DFT-PBEsol gives In incorporated on the Ge sublattice (In(Ge)) in Ge3Si3N8 (#174) (substituted fraction x = 1/6) a lattice constant a of 7.957 Å, a lattice constant c of 3.023 Å, an average distance from the impurity site to the 4 nearest atoms of 2.033 Å and a relative change in volume per atom of 3.394 %.
r2SCAN+D3(BJ) predicts that a neutral Hf self-interstitial (Hf(i)) in ZrHfS2Se2 (#6) (cell size N_atoms = 24) has a max. displacement of host atoms of 0.175 Å.
DFT (LDA) gives a two-dimensional (2D) nanosheet of Sn2TiSe6 (#12) (2 ML) a work function of 5.82 eV.
HSE06@PBE predicts that a two-dimensional (2D) nanosheet of W2S3Se (#6) (1-layer) has a calculated direct band gap of 2.295 eV.
SevenNet-0 (machine-learned potential) predicts that a neutral vacancy on the In sublattice (V(In)) (site 3 of 3) in In3ScO6 (#146) (vs. pure elements, 30 atoms/cell) has a formation energy E_f of 7.78 eV.
DFT (r2SCAN) predicts that Ir3Cu (#221) (remark: doubtful: it includes the strain energy of another functional's geometry) has a formation energy of 0.22 eV/atom.
revPBE gives TiNbRu2 (P4/mmm) an average DOS within approximately ±0.2 eV of the Fermi level of 0.746 states/eV per atom and an average Fermi velocity of 3.543 10⁵ m/s.
PET-OMat-S (machine-learned potential) gives the (11-20) surface of Ti2ZrCN2 (P3m1) (7.7 Å film) a surface energy σ of 2.61 J/m2.
RPBE predicts that a (100)-oriented surface of NiCoFe (#44) (slab thickness = 6.2 Å) has a work function of 3.79 eV.
DFT-PBEsol gives a (10-11)-oriented surface of trigonal GeSb2Te4 (slab thickness = 3.7 Å) a work function of 4.99 eV.
In experiments on NiSi2 (Fm-3m), the work function is 5.03 eV. RPBE gives a (110)-oriented surface of NiSi2 (#225) (slab thickness = 11.5 Å) a work function of 4.50 eV.
DFT-PBE predicts that SnPbGe2Si16 (Pm) has an atomic volume of 22.2 Å³/atom.
DFT-PBEsol predicts that Al3ScGaInN6 (#8) has a CBM effective mass of 0.24 m0.
r2SCAN+D3(BJ) predicts that Sn2NbS6 (#164) has an average DOS within approximately ±0.4 eV of the Fermi level of 0.227 states/eV per atom.
PET-OMat-S (machine-learned potential) gives a (11-20)-oriented surface of ScInSe3 (#194) (slab thickness = 8.6 Å) a surface energy σ of 0.13 J/m2.
AM05 predicts that a (100)-oriented surface of Zn4HgSe4Te (#44) (slab thickness = 4.2 Å) has a valence band maximum below the vacuum level of 5.53 eV.
DFT-PBEsol predicts that Ca3S2Se (#187) has a lowest optical-branch frequency at the BZ center (negative for an imaginary mode) of 104.9 cm⁻¹.
DFT-PBE gives TiMo5Co4Si6 (Amm2) an atomic volume of 13.2 Å³/atom.
Measurements on PbSe (Fm-3m) find a band gap of 0.27 eV (cubic, 300 K). GW (G0W0 from PBE) predicts that rock salt PbSe has a calculated energy gap of 0.72 eV.
DFT-PBEsol predicts that Ru2LaAs2 (#139) has an atomic volume of 18.3 Å³/atom.
DFT-PBEsol gives a (110)-oriented surface of monoclinic In2Ge2O7 (slab thickness = 10.5 Å) an EA of 5.74 eV.
DFT-PBE gives Zn incorporated on the Pt sublattice (Zn(Pt)) in PtIr3 (#65) (substituted fraction x = 1/8) an average DOS within approximately ±0.4 eV of the Fermi level of 1.170 states/eV per atom.
DFT-PBEsol predicts that Zr3Hf3N8 (#166) has a mass density of 8.301 g/cm³, an average nearest-neighbour interatomic distance of 2.115 Å, a lattice constant a of 6.379 Å, a lattice constant c of 15.69 Å, a mean interatomic distance between hafnium and its 4 nearest neighbouring atoms of 2.179 Å and a mean interatomic distance between zirconium and its 4 nearest neighbouring atoms of 2.125 Å.
DFT-PBE predicts that a neutral Cu interstitial (Cu(i)) in Al2HgSe4 (#141) (cell size N_atoms = 28) has a max. displacement of host atoms of 0.239 Å.
hybrid DFT (HSE06) gives a (110)-oriented surface of PbCl2 (#225) (slab thickness = 9.8 Å) an EA of 2.94 eV.
DFT (LDA) gives a neutral Ge self-interstitial (Ge(i)) in SnGeS4 (#156) (cell size N_atoms = 24) (remark: doubtful) a total spin moment ms of the cell of 0.353 μB and a largest single-site spin moment (m_max) of 0.072 μB.
DFT-PBE gives a (110)-oriented surface of Al2CuTi (#123) (slab thickness = 4.0 Å) an average DOS within approximately ±0.2 eV of the Fermi level of 0.935 states/eV per atom.
DFT-PBE predicts that a thin (001)-oriented layer of Ni4HfAs2 (≈8-Å-thick layer with the outermost Ni substituted by Fe, indices in the ordered crystal's lattice basis) has a calculated energy gap of 0.00 eV.
DFT (r2SCAN) gives a neutral Sn vacancy (site 3 of 3) in SiSn (Imm2) (30-atom cell, Si-rich) a formation energy E_f of 2.23 eV.
DFT-PBEsol predicts that a (110)-oriented surface of CdAg2Li (#123) (slab thickness = 9.1 Å) has a work function of 3.82 eV.
DFT-PBE predicts that a (100) film of HfO2 (about 7 Å thick, with Se for the outermost O) (remark: doubtful) has a work function of 3.82 eV.
PBE+D3(BJ) gives TiSn2S6 (C2/m) a lattice constant a of 12.95 Å, a lattice constant b of 3.572 Å, a lattice constant c of 8.551 Å, a mass density of 4.134 g/cm³, an average nearest-neighbour interatomic distance of 2.501 Å and an angle between the a and c axes of the conventional cell of 104.1 degrees.